DFT results

We ran WC on KLi2Bi [Pmmn] and found that its formation energy is -0.53 eV/atom.
We ran SG4 on InTaO4 [Cmmm] and found that its lowest optical phonon at the zone centre (negative if imaginary) is 50.03 cm⁻¹.
We ran r2SCAN meta-GGA on Cs2Ac2SeS3 [Pm] (remark: doubtful) and found that its electron effective mass is 0.55 m_e.
We ran r2SCAN meta-GGA on ZrMo2N [P4/nmm] and found that its volume is 14.0 Å³/atom.